Computed values

compound  case  functional  remark  result
Nb(110) + 3.3 F nm⁻² (terrace)  etch step *NbF3 + *F → NbF4(g) (the Nb is an adatom, and takes F from the terrace), lateral cell area of 1.23 nm²  r2SCAN+rVV10  not checked against measurements; a higher saddle may lie on the way; the initial surface has a lower form; the open-shell product is less sure  E_a,overall (largest rise from any state to a later one, incl. desorption) 3.74 eV
O₂* → 2 O* on O-precovered Ru(0001) (5.9 O/nm²)  simulation cell of 1.02 nm² in the surface plane  RPBE//rev-vdW-DF2  no saddle, as the path falls straight to the products  energy of the highest point on the proposed path relative to the adsorbed reactant 0.01 eV; energy of the highest point on the proposed reaction path with respect to the isolated adsorbed products 2.66 eV
amorphous In₂O₃  In atom (bonded to 5 O at 2.10 to 2.20 Å), defect-free quenched configuration #4  HSE06 on r2SCAN geometries  such values missed their lab check, which had only other elements; a learned potential made the glass  C_Q(¹¹⁵In) -159 MHz
a-InGaZnO (In:Ga:Zn = 5:1:6)  O atom (bonded to 4 In; 3.71 Å from the defect) at an O vacancy holding one H (charge -1; as H on metal; the missing O was bonded to 1 In, 1 Ga and 1 Zn; nearest metals In at 1.7 Å, In at 2.0 Å, In at 2.3 Å, Zn at 2.3 Å and Zn at 3.7 Å)  LAK on r2SCAN geometries  such values missed their lab check; a learned potential made the glass; the structure isn't a minimum in HSE06; metals trap two of the electrons, and in HSE06 such forms are almost never as stable as charge +1  oxygen-17 quadrupolar coupling C_Q -2.38 MHz